First-principles data

| crystal | system | functional | remark | In 1s binding energy shift in the initial-state approximation, relative to the In mean in the pristine film [eV] | defect-induced initial-state shift in the In 1s binding energy of the same atom [eV] |
|---|---|---|---|---|---|
| amorphous In-Ga oxide (In:Ga = 3:1) | In atom (bonded to 5 O; 2.85 Å from the defect) at interstitial H (charge -1; as H on metal; nearest metals In at 1.8 Å, In at 2.1 Å, In at 2.8 Å, In at 2.9 Å and In at 3.5 Å) | DFT (r2SCAN) | not checked against measurements; a learned potential made the glass; usually not the lowest form at this charge; without the cell's charged background, about 0.2 eV higher per unit of positive charge; with the core hole its sign may differ | 0.25 | 0.00 |
| amorphous InGaZnO4 of low density (5.24 g/cm³) | In atom (bonded to 5 O; 3.69 Å from the defect) at interstitial H (charge +1; as a hydroxyl; nearest metals Ga at 2.4 Å, Ga at 2.6 Å, In at 2.8 Å, In at 3.1 Å and Zn at 3.3 Å) | DFT (r2SCAN) | not checked against measurements; a learned potential made the glass; includes a lasting rearrangement of the glass; without the cell's charged background, about 0.2 eV higher per unit of positive charge; with the core hole its sign may differ | 0.54 | 0.11 |
| amorphous In-Ga mixed oxide with a molar In-to-Ga ratio of 2:1 | In atom (bonded to 5 O; 3.05 Å from the defect) at an O vacancy holding one H (charge +1; as H on metal; the missing O was bonded to 2 In and 1 Ga; nearest metals Ga at 1.9 Å, In at 2.1 Å, In at 2.4 Å, Ga at 3.0 Å and In at 3.1 Å) | DFT (r2SCAN) | not checked against measurements; a learned potential made the glass; without the cell's charged background, about 0.2 eV higher per unit of positive charge; with the core hole its sign may differ | 0.24 | 0.20 |
| amorphous phase of In-Ga-Zn-O with 3:1:2 cation stoichiometry | In atom (bonded to 6 O; 3.95 Å from the defect) at interstitial H (charge +1; as a hydroxyl; nearest metals Zn at 2.4 Å, In at 2.5 Å, Zn at 2.7 Å, In at 2.8 Å and Ga at 2.8 Å) | DFT (r2SCAN) | not checked against measurements; a learned potential made the glass; without the cell's charged background, about 0.2 eV higher per unit of positive charge; with the core hole its sign may differ | 0.10 | 0.04 |